First-principles data

formula, case, theory, remark, ω_harm [cm⁻¹]
hydroxylated (101) face of α-cristobalite SiO2 with 4.9 OH nm⁻² present as single silanols, "band of the antisymmetric N-C stretch of CH3 bonded to N (mixed with the rock of CH3 bonded to N; the lower in wavenumber of 2 such; one mode per cell) at the reacting site after the step O-H* + HfCp(NMe2)3 → O-Hf(C5H5)(NMe2)2* + HNMe2, 1.6 nm² cell", r²SCAN+rVV10, such values missed their lab check in r2SCAN+rVV10; the product may have lower forms, 1132